Crystal & Symmetry & Case & Method & Remark & Result \\
\hline
WMo & - & (001)-oriented film, film thickness ~9 Å, {110}-oriented with respect to the parent cubic axes & LDA & - & electronic DOS in a window of about ±0.2 eV centered on the Fermi energy 0.796 states/eV per atom \\
TiVO₄(100) surface & #119 & 5.7-Å-thick slab & PBEsol & doubtful: it includes the strain energy of another functional's geometry & surface energy 0.71 J m⁻² \\